First-principles data

amorphous SiO2 with 1.4 free OH per nm², etch step (*O)SiF3 + HF(g) + HF(g) → *OH + HF(g) + SiF4(g) (HF breaking the last Si-O back bond, with a second HF as the proton's relay; once the site has reacted with 2 HF), at the Si that starts bonded to F at 1.56, F at 1.57, F at 1.58 and O at 1.59 Å, whose 1.59 Å bond breaks, 1.45 nm² cell; RPBE//r2SCAN+rVV10 (remark: not checked against measurements; one patch of a glass that a learned potential made; one site of one small amorphous model; the surface is metastable, as it has a lower form); co-adsorption energy of the two reactant molecules (negative if bound) -0.70 eV; energy of reaction for infinitely separated reactants and products -0.33 eV; energy of reaction from infinitely separated reactants to surface-bound products prior to desorption -0.23 eV; total desorption energy of the two gaseous products -0.09 eV